Crystal  Symmetry  Method  Heat of formation [eV atom⁻¹]
(C2N2)(Cl2)  R-3m  HSE06+D3  0.5
MnO$_{3}$Pt  No. 161  r2SCAN+U  -1.2
Co$_{2}$CuIn$_{2}$NiZr$_{2}$  No. 115  r²SCAN  -0.3
Nb12Mn3Ru  Pm-3m  r²SCAN  0.0